Simulation summary

Q: What does r2SCAN meta-GGA give for InNiLa [P-62m, no. 189]?
A: The formation energy is -0.52 eV per atom.

Q: What does DFT (PBEsol) give for Cu4Pb4TeSSe4 [P-1, no. 2]?
A: The formation energy is -0.26 eV per atom.

Q: What does r2SCAN+D3(BJ) give for MoW3S7Te [P3m1, no. 156]?
A: The formation energy is -0.85 eV per atom.

Q: What does rMS-RPBEl give for CaAu4Bi4 [I4/m] (remark: doubtful: it includes the strain energy of another functional's geometry)?
A: The formation energy is -0.27 eV per atom.

Q: What does RPA@r2SCAN give for NiRu2GeSi2 [P4/mmm, no. 123]?
A: The formation energy is -0.31 eV per atom.

Task: estimate the DFT (PBEsol) result for Ba4Sr6CoPd [Pmmm].
Answer: formation energy 0.02 eV per atom

Q: What does MACE-MPA-0 (machine-learned potential) give for Sn3Sc4Ge [Pmm2, no. 25]?
A: The formation energy is -0.63 eV per atom.

Task: estimate the r2SCAN meta-GGA result for Hf2AgCuK2O6 [Amm2, no. 38].
Answer: formation energy -2.34 eV per atom

Task: estimate the HSE06+D3(BJ) result for InSb4Te7 [P-3m1, no. 164] (remark: doubtful: it includes the strain energy of another functional's geometry).
Answer: formation energy -0.13 eV per atom

Q: What does optB86b-vdW give for C10H12As2 [P-1, no. 2] (remark: doubtful: it includes the strain energy of another functional's geometry)?
A: The formation energy is 0.07 eV per atom.

Q: What does HSE06 hybrid DFT give for SnSr3S [Pm-3m, no. 221]?
A: The formation energy is -1.18 eV per atom.

Q: What does DFT (PBEsol) give for TaPd6Ni2 [C2/m]?
A: The formation energy is -0.23 eV per atom.